Simulation summary

m-hafnia, defect pair of Si on the Hf site and Nb on the Hf site, M_tot = 1 μ_B at q = 0, M_tot = 2 μ_B at q = -1, metastable state at q = 0 by HSE (remark: the host also self-traps holes; such values missed their lab check) → PL band width W(0 K) for hole capture by the -1 state 0.54 eV
wurtzite AlN (P63mc), Cr on Al's site, net spin 1 μB at charge +2 and 2 μB at charge +1 by DD-r²SCAN (remark: such values missed their lab check) → luminescence band width at 0 K for capture of an electron by the defect with charge +2 0.64 eV
Si (silicon), defect pair of Co in an interstitial position and substitutional Zn, total spin moment of 1 μB in the 0 charge state and 2 μB in the -1 charge state by HSE (remark: the spin is unsure; such values missed their lab check) → luminescence band width at 0 K for capture of an electron by the defect with charge 0 0.13 eV
β-silicon carbide, Fe on the Si site, total spin moment of 2 μB in the +2 charge state and 1 μB in the +1 charge state by r²SCAN (remark: the spin is unsure; one charge would lose its carrier to a band; such values missed their lab check) → luminescence band width at 0 K for capture of an electron by the defect with charge +2 0.29 eV
β-gallium(III) oxide, Ta on the Ga site, Ga site with 6 O ligands, mean bond length 2.00 Å, net spin moment 0 μB when the charge is +2 and 1 μB when it is +1 by HSE (remark: the host also self-traps holes; such values missed their lab check) → PL band width W(0 K) for hole capture by the +1 state 0.56 eV
α-aluminum oxide, Ag on the Al site, total spin moment of 1 μB in the -1 charge state and 0 μB in the -2 charge state by HSE (remark: such values missed their lab check) → luminescence band width at 0 K for capture of an electron by the defect with charge -1 0.63 eV, PL band width W(0 K) for hole capture by the -2 state 0.59 eV